When BeZnGe2As4 (I-4, no. 82) (put: acceptor, on: cation, density: saturated, kelvin: 300, level: hse06-edges) is calculated with py-sc-fermi, on r2SCAN's energies with HSE06's band edges, the log₁₀ of the hole density p (cm⁻³) at 300 K is 19.3 and the EF − EV at 300 K is 0.00 eV.